DFT results

With PBE0, we obtain for MnSn<sub>2</sub> (I4/mcm, No. 140) a ΔH<sub>f</sub> of 0.04 eV atom⁻¹. In the lab, it shows a formation enthalpy of -27.4 kJ/mol, or -0.0947 eV/atom (tetragonal, 298 K).
With revPBE, we obtain for YbB<sub>6</sub> (Pm-3m, No. 221) a ΔH<sub>f</sub> of -0.41 eV atom⁻¹.